First-principles data

Task: estimate the HSE06 result for the CaCuBi(010) surface in Pnma, no. 62 (11.5-Å-thick slab).
Answer: E_vac − E_VBM 3.64 eV

Task: estimate the PBEsol result for Nb2Au in P4/nmm, no. 129.
Answer: calculated energy gap 0.00 eV

Task: estimate the LDA result for the (101) surface of Ir4Cu in I4/m (12.8 Å film).
Answer: vacuum work function 5.22 eV

Q: What does r2SCAN give for Ru substituting for Si (site 5 of 5) in SiC in P3m1 (1 in 20) (remark: doubtful)?
A: The substitution energy E_sub is 3.99 eV.

Q: What does r2SCAN+SOC give for Pb substituting for Al in RuAl2 in Fddd (1 in 32) (remark: doubtful: it includes the strain energy of another functional's geometry)?
A: The substitution energy E_sub is 3.59 eV.

Q: What does r2SCAN+rVV10 give for the Ta5Nb2Co6(10-11) surface in R-3m, no. 166 (4.2-Å-thick slab) (remark: doubtful: it includes the strain energy of another functional's geometry)?
A: The surface energy per unit area is 3.26 J/m^2.

Task: estimate the r2SCAN+D3(BJ) result for a nanosheet of Bi2OS2 in C2/m, no. 12 (1 ML).
Answer: E_form -0.65 eV/atom

Q: What does r2SCAN+D3(BJ) give for V2Mo2S4Te3Se in Pm, no. 6 (remark: doubtful: it includes the strain energy of another functional's geometry)?
A: The E_form is -0.72 eV/atom.

Task: estimate the HSE06 result for the (110) surface of Ag7Cu in P4/mmm (10.1 Å film).
Answer: near-Fermi-level density of states (DOS, window half-width ≈ 0.2 eV) 0.214 states/eV per atom

Task: estimate the PBEsol+DMFT result for a V_Fe^{0} center (site 1 of 2) in Fe6GaGe in P-6m2, no. 187 (24 atoms per supercell).
Answer: highest long-lived on-site d-electron moment in the paramagnetic (PM) phase 1.558 μ_B and max. instantaneous d moment 2.223 μ_B

Task: estimate the HSE06 result for the (10-10) surface of Ti2Rh3Cu in P-3m1 (3.7 Å film).
Answer: near-Fermi-level density of states (DOS, window half-width ≈ 0.2 eV) 0.653 states/eV per atom

Task: estimate the PBEsol result for Mg3Ag12Al in P4/mmm.
Answer: near-Fermi-level density of states (DOS, window half-width ≈ 0.4 eV) 0.297 states/eV per atom

Task: estimate the HISS result for Zn2Ga in I4/mmm, no. 139.
Answer: near-Fermi-level density of states (DOS, window half-width ≈ 0.4 eV) 0.203 states/eV per atom

Task: estimate the PBEsol result for the Sc4TiO4Se4(110) surface in C2/m, no. 12 (10.1-Å-thick slab).
Answer: E_vac − E_VBM 5.42 eV

Measurements on ZnTe (F-43m) find an ionisation energy of 5.79 eV.
Q: What does PBEsol give for the zinc telluride(10-10) surface in P63mc, no. 186 (3.7-Å-thick slab)?
A: The E_vac − E_VBM is 5.44 eV.

Q: What does r2SCAN give for a (11-20) film of TaCo2NiSi5 (about 8 Å thick (on the ordered crystal's own axes), with Ru for the outermost Co)?
A: The vacuum work function is 4.78 eV.

Task: estimate the HSE06 result for the CrTi2MoN4(11-20) surface in P3m1, no. 156 (4.2-Å-thick slab) (remark: doubtful: it includes the strain energy of another functional's geometry).
Answer: surface energy per unit area 2.42 J/m^2

Task: estimate the mBJ result for a neutral Na vacancy in NaAgO in Cmme (24-atom cell).
Answer: calculated largest energy gap near the Fermi level 1.977 eV and calculated energy gap between occupied and unoccupied states 0.000 eV

Task: estimate the HSE06 result for Al2Ga2Se3S2 in Cm, no. 8 (remark: doubtful: it includes the strain energy of another functional's geometry).
Answer: energy of mixing ΔE_mix (reference states: Al4Se3S2 and Ga4Se3S2, both in space group C2/m) -37.99 meV atom⁻¹

Q: What does PET-OMat-S (machine-learned potential) give for Y3NiLi2Al3 in P-62m, no. 189?
A: The cell volume per atom is 20.2 A^3/atom.

Q: What does PET-MAD-S 1.6 (machine-learned potential) give for ordered Mg0.4Zn0.6Se in I-4m2, no. 119?
A: The wavenumber of the lowest-lying optical phonon at the Brillouin zone centre (negative if imaginary) is 46.00 1/cm.

Q: What does r2SCAN give for Hf3Ni2Si3Ge in Cm?
A: The mass per unit volume is 9.874 g/cm3, the avg. NN distance r_NN is 2.388 Å, the lattice parameter a is 9.594 Å, the b-axis lattice constant is 3.943 Å, the lattice constant c is 7.634 Å and the angle between the a and c axes of the conventional cell is 109.4 deg.

Task: estimate the ωB97X result for a V_Ge^{0} center in SnZrGe2O7 in C2, no. 5 (33 atoms per supercell).
Answer: calculated largest energy gap near the Fermi level 7.882 eV and calculated energy gap between occupied and unoccupied states 7.882 eV

Q: What does HSE06 give for S substituting for O (site 1 of 3) in InWO4F in C2/m (1 in 16)?
A: The lattice parameter a is 9.096 Å, the b-axis lattice constant is 7.114 Å, the lattice constant c is 9.114 Å, the average distance from the dopant site to its nearest neighbor is 2.225 Å and the volume change per atom is 0.461 %.